Simulation summary

DFT (r2SCAN) predicts that Ta2GaC MAX phase (P63/mmc) (-1.2% uniaxial deformation along [1-100]) (remark: without LO-TO splitting) has a highest Γ-point phonon frequency of 680 cm^-1.